Computed values

formula  symmetry  case  theory  result  expt.
Mn5Pt6Sb5  I-4  (101) surface  r²SCAN  surface energy per unit area 1.1 J/m2  -
Ti3AlB4  P63/mmc, #194  -  r²SCAN  crystal density 4.15 g/cm³; decomposition energy (negative if stable) 12 meV per atom; cohesive energy 6.24 eV atom⁻¹; DOS at E_F 0.29 per eV per atom  -
orthorhombic copper germanate  Pmma, #51  -  r2SCAN+U  maximum magnetic moment on an individual atom 0.73 μB; magnetization 0.00 T; energy advantage of parallel spin alignment over the best alternative arrangement -15 meV per magnetic atom  -
Mg2SeS  Pmmn, #59  -  SCAN  calculated E_gap 3.1 eV  -
Mn2Fe6AuN9  R-3m, #166  -  r²SCAN  atomic volume 11 A^3/atom  -
Ir2Al  P2/m, #10  neutral Ir vacancy, under iridium-rich conditions  r²SCAN  formation energy E_f 1.8 eV  -
Mn6ZnB6  Cmmm, #65  -  PBEsol  modulus of rigidity (G) 161 GPa; elastic modulus (E) 398 GPa  -
LiNbMoO6  P-421m  -  HSE06  calculated E_gap 3.5 eV  -
Ba2SrGe2O7  I4/mmm, #139  -  HSE06  calculated direct gap E_g^dir 3.60 eV; calculated energy gap including spin-orbit interaction 3.16 eV  -
InGaAs2  P-42c, #112  -  r2SCAN+rVV10  calculated E_gap 0.4 eV  Ga0.5In0.5As (alloy, F-43m): band gap = 0.72 eV (polycrystal, 300 K, direct, n = 5e16 to 2.5e18 cm-3, photoconductivity)
ZnPtV2O8  C2/m  (101) surface, on: cation  r2SCAN+U  H2O adsorption energy at a metal or metalloid cation site -2.15 eV; NH3 adsorption energy at a metal or metalloid cation site -3.01 eV; E_ads(H2O) − E_ads(NH3) on a metal or metalloid ion 0.86 eV  -
NaLaVO4  P4/nmm, #129  -  r²SCAN  atomic volume 13 A^3/atom  -
Ba2SrLa2Cu2Ti3O15  Pc, #7  -  r2SCAN+U  enthalpy of formation -3.0 eV atom⁻¹  -
SrGd2HfO6  Cmc21, #36  -  HSE06  calculated direct gap E_g^dir 4.83 eV; calculated energy gap including spin-orbit interaction 4.78 eV  -
GdCr7N16(10-11) surface  P-6m2, #187  -  r²SCAN  surface energy per unit area 0.9 J/m2  -
ZnBeO2  I-42d, #122  -  r²SCAN  energy of the next band above the CBM at the same k-point, relative to the CBM 2.97 eV; smallest separation ΔE_min to the next band for near-edge hole states 0.13 eV; hole effective mass in the lightest direction 1.54 m0; effective hole mass m_h* along the direction of largest mass 2.26 m0; energy separation between the VBM and the opposite-spin valence band edge 0.00 eV; energy separation to the next band at the valence band maximum 0.20 eV  -